DFT results

Crystal & System & Method & Remark & Nearest-neighbor distance of Rh [Å] \\
\hline
an extra Rh atom in amorphous TeO2 & charge +3, mean over cells' lowest sites & r²SCAN & this method missed its lab check; a learned potential made the glass & 1.98 \\
Rh atom dissolved interstitially in amorphous Hf$_{2}$Si$_{2}$O$_{5}$N$_{2}$ & net charge +3, mean of per-cell minimum-energy sites & r²SCAN & this method missed its lab check; a learned potential made the glass; charge or spin leaves the guest in some cells & 1.98 \\
Rh atom dissolved interstitially in amorphous Sc$_{2}$O$_{3}$ & net charge 0, mean of per-cell minimum-energy sites & r²SCAN & this method missed its lab check; a learned potential made the glass & 2.12 \\